formula & system & theory & isotropic ¹⁷O HFCC [MHz] & ¹⁷O anisotropic hfi parameter (A∥ − a)/2 [MHz] & nuclear quadrupole coupling constant of ¹⁷O [MHz] & ∫(ρ↑ − ρ↓) dV over the atom's Voronoi cell [electrons] \\
\hline
MgO (magnesia) & N$_{O}$–V$_{O}$ center, charge +2, spin 1/2, about C2 symmetry, nucleus: O with 6 Mg at 2.07 to 2.17 Å, 2.9 Å from the atom with the most spin, mean of 2 alike & DD-PBE0 on HSE06 geometries & -4.18 & -3.38 & -0.71 & 0.017 \\
argutite (germanium oxide) & Mn$_{Ge}$ center, charge -1, spin 2, about D2h symmetry, nucleus: O with 3 Ge at 1.84 to 1.90 Å, 4.4 Å from the atom with the most spin, mean of 2 alike & DD-PBE0 on HSE06 geometries & -2.82 & -0.23 & 7.56 & 0.004 \\